Compound  Space group  Case  Method  Remark  ¹¹⁵In isotropic hyperfine constant [MHz]  Axial hyperfine parameter b for indium-115 (with A∥ = a + 2b) [MHz]
bixbyite In$_2$O$_3$  #206  Mg$_{\mathrm{In}}$–Ga$_{\mathrm{In}}$, charge 0, spin 1/2, on the In site with 6 O at a mean 2.18 Å and the In site with 6 O at a mean 2.19 Å, about C1 symmetry, nucleus: In with 5 O at 2.11 to 2.20 Å, 2.57 Å from the atom with the most spin  HSE  a lower, rearranged state exists; the isotropic part lacks core polarization  -197  1.53